Compound & Space group & Case & Method & Remark & Work function Φ [eV] \\
\hline
MoSi$_{2}$ & I4/mmm & isolated [100] nanowire with a diameter of 0.8 nm, made, 12 atoms per repeat, as Mo4Si8 & r2SCAN meta-GGA & this method missed its lab check on elements' work functions & 4.63 \\